DFT results

At the PBEsol+SOC level, monoclinic Sb2AsTe (No. 12) (ordered P2/m structure with 50% unlike-atom pairs) shows a theoretical band gap of 0.00 eV.
According to r²SCAN+rVV10, tetragonal Pt5GeP (No. 123) (in the Pt5SnP lattice) has a theoretical band gap of 0.00 eV.
According to HSE12s, trigonal Cu2CaSe2 (No. 164) has a theoretical band gap of 2.10 eV.
At the HSE06 level, hexagonal InMo3C2 (No. 194) shows a theoretical band gap of 0.00 eV.